rev-vdW-DF2 predicts that an adlayer of N(CH3)2 on Al-terminated Ni2Al3(10-11) (1.21 nm² cell) has a work function for an areal density of 0.8 adsorbates per nm² of 3.48 eV, an average net Bader charge on each adsorbate at 0.8 nm^-2 of -0.90 e, a work function for an areal density of 1.7 adsorbates per nm² of 3.15 eV, an average net Bader charge on each adsorbate at 1.7 nm^-2 of -0.92 e, a work function for an areal density of 2.5 adsorbates per nm² of 2.97 eV and an average net Bader charge on each adsorbate at 2.5 nm^-2 of -0.92 e.